Simulation summary

Calculations on SiClCH2CHCH2 adsorbed on Co/Si-terminated CoSi2(110) with rev-vdW-DF2 (remark: the surface itself rearranges) yield a smallest bond length between C of the adsorbate and Si of the surface of 1.93 Å, a smallest bond length between Si of the adsorbate and Co of the surface of 2.22 Å, a shortest Si-Si bond length at the adsorbate/surface interface of 2.38 Å, a length of the C–C bond in the adsorbed state of 1.53 Å, a C–Si bond distance in the adsorbate of 1.92 Å and a Si–Cl bond distance in the adsorbate of 2.09 Å.